Calculated properties

Task: estimate the LDA result for YAuSe2 (R-3m).
Answer: formation energy -0.94 eV per atom

Q: What does HSE06 give for Mg7Se2Te5 (R3m) (sheared by +3.6% between the [11-20] and [0001] axes)?
A: The computed band gap is 2.67 eV.

Task: estimate the v2-sregTM result for Rh2PdAuNi4Ge4 (I4mm) (+1.6% biaxial strain in (001), no Poisson relaxation).
Answer: computed band gap 0.00 eV

Q: What does PBEsol on HSE06 bands + SOC give for GaAl2AsP2 (Cm)?
A: The electron mobility at 300 K (mean over directions) is 403.5 cm²/(V s) and the hole mobility at 300 K (mean over directions) is 217.6 cm²/(V s).